At the DD-PBE0 on HSE06 geometries level, the H_i–F_i center in monoclinic ZrO2 (charge -1, spin 1/2, about C1 symmetry, nucleus: Zr with 7 O at 2.08 to 2.27 Å, 3.24 Å from the atom with the most spin) (remark: hardly checked against measurements for such a metal; this charge is never the stable one; much of the isotropic part may be the PAW potential's error; the isotropic part is numerically unsure by about 3 MHz; the orbital term is left out, and may be large; the isotropic part lacks core polarization) shows an isotropic ⁹¹Zr HFCC of 25.6 MHz.
At the DD-PBE0 on HSE06 geometries level, a vacancy of Si in ZrSiO4 in I41/amd (charge -3, spin 1/2, about Cs symmetry, nucleus: Zr with 8 O at 1.91 to 2.37 Å, 4.52 Å from the atom with the most spin) (remark: this charge is never the stable one; the isotropic part is numerically unsure by about 3 MHz; the isotropic part lacks core polarization) shows an isotropic ⁹¹Zr HFCC of -3.11 MHz.
At the PBEsol on HSE06 geometries level, the Va_Zr–Va_O center in HfZrO4 in Pc, No. 7 (polar orthorhombic phase, Hf and Zr in alternate (001) planes, charge -1, spin 1/2, on the O site with 1 Hf and 2 Zr at a mean 2.11 Å, about C1 symmetry, nucleus: Zr with 8 O at 2.04 to 2.73 Å, 2.73 Å from the atom with the most spin) (remark: this charge is never the stable one; the isotropic part is numerically unsure by about 3 MHz; the isotropic part lacks core polarization) shows an isotropic ⁹¹Zr HFCC of 3.63 MHz.
At the DD-PBE0 on HSE06 geometries level, interstitial Zr in diamond cubic Si in Fd-3m (charge +2, spin 1, about C3v symmetry, nucleus: Zr with 10 Si at 2.52 to 2.85 Å, part of the defect and with the most spin) (remark: hardly checked against measurements for such a metal; much of the isotropic part may be the PAW potential's error; the isotropic part is numerically unsure by about 3 MHz; the orbital term is left out, and may be large; the isotropic part lacks core polarization) shows an isotropic ⁹¹Zr HFCC of 26.2 MHz.